Computed values

compound & space group & theory & remark & B_0 [GPa] \\
\hline
In2Ga4Te3SSe2 & Cm & PET-OMat-S+D3(BJ) (machine-learned potential) & - & 23 \\
La3MnGa3Ge2 & P-62m & PBEsol & not the ground state & 73 \\
Ta3Nb4 & I4/mmm, no. 139 & SevenNet-l3i5 (machine-learned potential) & - & 186 \\
Mo5Ag & C2/m, no. 12 & PBEsol & - & 250 \\
Zr5Ti3O4 & Cm, no. 8 & SevenNet-l3i5 (machine-learned potential) & - & 192 \\
MgAuAg3 & Cmcm, no. 63 & PBEsol & - & 111 \\
Sc2LiAlGa & Pmc21, no. 26 & PBEsol & - & 63 \\
Ca2AuP & Cm, no. 8 & r2SCAN & - & 40 \\
Cs4Pd2TeSe3 & Pm, no. 6 & HSE06 & - & 24 \\
Nb2O5 & C2/m, no. 12 & PET-OMat-S (machine-learned potential) & doubtful: a label or description may not fit the structure that was computed & 56 \\
Mo2Ta3NbAl2C6 & Pm, no. 6 & PET-MAD-S 1.6 (machine-learned potential) & - & 236 \\
RbNaCdTe2 & Cccm & SevenNet-0 (machine-learned potential) & - & 11 \\